Calculated properties

compound	system	functional	remark	result
single Br atom on free-standing graphene with a six-atom, one-ring hole whose 6 edge atoms are each terminated by one H	-	RPBE-D3(0) on r2SCAN+rVV10 geometries	r2SCAN+rVV10 missed the one such barrier measured; partly strain, at r2SCAN+rVV10's lattice constant	energy relative to the free atom (at the transition state for passing through) 0.88 eV; energy relative to ½ Br2 (at the transition state for passing through) 2.00 eV; energy relative to an adatom on the pristine sheet (at the transition state for passing through) 1.68 eV
single H atom on free-standing 1L h-BN with a single B vacancy rimmed by 3 substitutional O atoms	-	rev-vdW-DF2 on r2SCAN+rVV10 geometries	r2SCAN+rVV10 missed the one such barrier measured; partly strain, at r2SCAN+rVV10's lattice constant	energy relative to the free atom (at the transition state for passing through) 0.82 eV; energy relative to ½ H2 (at the transition state for passing through) 3.25 eV; energy relative to an adatom on the pristine sheet (at the transition state for passing through) 0.90 eV
one fluorine atom on free-standing single-layer hexagonal BN containing a single nitrogen vacancy	the relaxed defect's faces differ, one named the top side	RPBE-D3(0) on r2SCAN+rVV10 geometries	r2SCAN+rVV10 missed the one such barrier measured; partly strain, at r2SCAN+rVV10's lattice constant	energy relative to the free atom (at the transition state for passing through) -2.51 eV; energy relative to ½ F2 (at the transition state for passing through) -1.54 eV; energy relative to an adatom on the pristine sheet (at the transition state for passing through) -0.72 eV
one Cl atom on free-standing graphene with a divacancy whose 4 rim atoms each carry one H	-	HSE06-D3(BJ) on r2SCAN+rVV10 geometries	r2SCAN+rVV10 missed the one such barrier measured; partly strain, at r2SCAN+rVV10's lattice constant	energy relative to the free atom (at the transition state for passing through) 2.68 eV; energy relative to ½ Cl2 (at the transition state for passing through) 4.00 eV; energy relative to an adatom on the pristine sheet (at the transition state for passing through) 3.36 eV
1H-WSe₂ monolayer (free-standing) with two nearest-possible Se vacancies on opposite faces, plus one S atom	-	HSE06-D3(BJ) on r2SCAN+rVV10 geometries	r2SCAN+rVV10 missed the one such barrier measured; bonds of the sheet break open; partly strain, at r2SCAN+rVV10's lattice constant	energy relative to the free atom (at the transition state for passing through) -4.44 eV; energy relative to an adatom on the pristine sheet (at the transition state for passing through) -2.70 eV
Nb adatom on a free-standing 1T-TiS₂ monolayer containing a single top-layer S vacancy	-	r2SCAN+rVV10	this method missed its lab check	energy relative to the free atom (at the transition state for passing through) -3.94 eV; energy relative to bulk Nb (at the transition state for passing through) 2.82 eV; energy relative to an adatom on the pristine sheet (at the transition state for passing through) 1.67 eV
isolated Nb atom on substrate-free single-layer h-BN with a 21.8° misorientation tilt boundary of pentagons and heptagons having homonuclear N-N bonds	-	HSE06+rVV10 on r2SCAN+rVV10 geometries	the same calculation in r2SCAN+rVV10 missed its lab check; the highest hop lies on one face, not in the crossing	energy relative to the free atom (at the transition state for passing through) 0.09 eV; energy relative to an adatom on the pristine sheet (at the transition state for passing through) 1.01 eV
one Zn atom on free-standing monolayer 1H-MoTe2 with two Te vacancies, one in each face and as close as they can be	-	RPBE on r2SCAN+rVV10 geometries	the same calculation in r2SCAN+rVV10 missed its lab check; the path didn't fully converge; may not be converged	energy relative to the free atom (at the transition state for passing through) 0.73 eV; energy relative to an adatom on the pristine sheet (at the transition state for passing through) 0.60 eV
one F atom on suspended graphene containing a double vacancy with its 4 rim C atoms replaced by N	-	HSE06-D3(BJ) on r2SCAN+rVV10 geometries	r2SCAN+rVV10 missed the one such barrier measured; partly strain, at r2SCAN+rVV10's lattice constant	energy relative to the free atom (at the transition state for passing through) 0.59 eV; energy relative to ½ F2 (at the transition state for passing through) 1.34 eV; energy relative to an adatom on the pristine sheet (at the transition state for passing through) 1.83 eV
one Cs atom on a perfect GaSe monolayer without a substrate	-	RPBE on r2SCAN+rVV10 geometries	the same calculation in r2SCAN+rVV10 missed its lab check; may not be converged	energy relative to the free atom (at the transition state for passing through) 3.58 eV
1H-WS₂ monolayer (free-standing) with two nearest-possible S vacancies on opposite faces, plus one C atom	-	rev-vdW-DF2 on r2SCAN+rVV10 geometries	r2SCAN+rVV10 missed the one such barrier measured; bonds of the sheet break open; partly strain, at r2SCAN+rVV10's lattice constant	energy relative to the free atom (at the transition state for passing through) -7.41 eV; energy relative to an adatom on the pristine sheet (at the transition state for passing through) -5.57 eV
free-standing 1H-MoS₂ monolayer with one top-face S monovacancy and a single O atom on the sheet	-	r2SCAN+rVV10	r2SCAN+rVV10 missed the one such barrier measured; bonds of the sheet break open; the guest pulls one of the sheet's atoms from its place	energy relative to the free atom (at the transition state for passing through) -0.73 eV; energy relative to ½ O2 (at the transition state for passing through) 2.07 eV; energy relative to an adatom on the pristine sheet (at the transition state for passing through) 2.65 eV